Simulation summary

- DyNiGe2 (space group Immm), (105) surface: RPBE adsorption energy of H by RPBE -0.14 eV, adsorption energy of CH3 by RPBE 0.72 eV, adsorption energy of H less that of CH3 by RPBE -0.86 eV
- Si3TeTh2 (space group Ama2, No. 40): r2SCAN+rVV10 density 7.64 g/cm³, energy above competing phases 66 meV/atom, cohesive energy 5.76 eV/atom, states at Fermi level 0.25 per eV per atom